{"compound": "amorphous InGaZnO₄ quenched at 270 K/ps", "system": "24 In atoms, defect-free, quenched sample 8", "method": "DFT (r2SCAN)", "remark": "not checked against measurements; a learned potential made the glass", "mean initial-state In 1s binding-energy shift (of the 15 bonded to 5 O, relative to the mean of all) [eV]": 0.10, "mean initial-state In 1s binding-energy shift (of the 9 bonded to 6 O, relative to the mean of all) [eV]": -0.16}